Calculated properties

formula, symmetry, case, functional, share of the ballistic conductance carried by surface states (over 75% of their weight within 5 Å of the surface) [%]
scandium trialuminide, "Pm-3m, #221", "substrate-free layer, 3.06 nm thick, parallel to the (100) plane, 15 atomic layers thick, Al-terminated top and bottom, current in the [010] direction at 300 K, site-projected within atomic spheres", r²SCAN, 1
iridium, "Fm-3m, #225", "substrate-free layer, 3.11 nm thick, parallel to the (111) plane, 14 ML, T = 300 K, I ∥ [10-1], atomic-sphere projection", r²SCAN, 2
copper dialuminide, "I4/mcm, #140", "substrate-free layer, 3.11 nm thick, parallel to the (110) plane, 29-layer slab, Al-terminated on both sides, outermost Al–Al interlayer spacing 1.35 Å before relaxation, transport along [001] at 300 K, projected onto atomic spheres", r²SCAN, 1